First-principles data

Q: What does DFT (r2SCAN) give for the (101) monoclinic Nb2VC3 surface [#12]?
A: The electron work function is 3.80 eV.